DFT results

According to r2SCAN+U, TlFe₃TiO₇ [P312, no. 149] has a calculated least direct gap of 2.69 eV.
At the r2SCAN+U level, Fe₂TiO₆ [P312, no. 149] shows a density of 4.75 g/cm³ and an energy above competing phases of 177 meV/atom.
At the r2SCAN+rVV10 level, ordered CaSe₀.₂₅S₀.₇₅ [P2/c, no. 13] shows a formation energy of -2.4 eV/atom.
At the r²SCAN level, MoBr₆Cl₂ [P2₁/m, no. 11] shows a volume of 33 Å³/atom.
According to r²SCAN, GdCr₂GaGe [I4mm, no. 107] has a density of 7.20 g/cm³, an energy above competing phases of 58 meV/atom, a cohesive energy of 3.96 eV/atom and a states at Fermi level of 0.38 per eV per atom.
According to HSE06, LaAcCl₆ [P3̄, no. 147] has a calculated band gap of 6.0 eV.
At the r²SCAN level, U₅N₆S₄ [I4/mmm, no. 139] shows a magnetic moment of 0.3 μB/atom.
At the G₀W₀@r2SCAN level, Sr₂PI₂ [C2/m, no. 12] (start: r²SCAN) shows a least direct gap by G0W0 from r2SCAN of 2.43 eV and an excess of the least direct gap over the band gap by G0W0 from r2SCAN of 0.04 eV.
According to r2SCAN+U, Ni₂SiO₄ [Cmmm, no. 65] has a density of 5.10 g/cm³ and an energy above competing phases of 86 meV/atom. Experiment gives Ni2SiO4 (olivine, Pnma) a density of 4.917 g/cm³ (X-ray density).
According to r²SCAN, Ba₂AuTl [Cmcm, no. 63] has a formation energy of -0.5 eV/atom.
According to r2SCAN+rVV10, K₂TeCl₂F₄ [I4/mmm, no. 139] has a magnetic moment of 0.0 μB/atom.
According to r2SCAN, of the electrons alone, at long wavelengths, Te₂SO₇ [Pmn2₁, no. 31] has a refractive index of 1.960 and a birefringence of 0.028.